[HSE] wurtzite GaN (P6_3mc, hexagonal), substitutional Mo impurity at the Ga site, charge +2, spin 1/2, about Cs symmetry, nucleus: Ga with 4 N at 1.92 to 2.03 Å, 3.22 Å from the atom with the most spin, mean of 2 alike: CQ(⁶⁹Ga) = 29.3 MHz, nuclear quadrupole coupling asymmetry η = 0.29, Voronoi spin population of the atom = 0.010 electrons, spin-up minus spin-down s occupation in the atom's PAW sphere = 0.004 electrons, integrated p spin density inside the atomic PAW sphere = 0.007 electrons, integrated d spin density inside the atomic PAW sphere = 0.001 electrons